Computed values

Q: What does PBE give for Mg substituting for Na in NaNCO (space group R3m) (12.5% Mg)?
A: The theoretical widest DOS gap near the Fermi level E_F is 4.281 eV and the theoretical energy gap between occupied and unoccupied states is 0.000 eV.

Task: estimate the r2SCAN result for a substitutional Li impurity at the Ge site (site 2 of 2) in Ge₂BiSb₃Te₈ (space group P1, #1) (1/4 substitution) (remark: doubtful: it includes the strain energy of another functional's geometry).
Answer: substitution energy -1.8 eV